Calculated properties

H2S/Cu(110), clean surface (adsorbed without dissociation, 0.93/nm²) was studied in RPBE, where its shortest bond from adsorbate S to surface Cu equals 2.40 Å.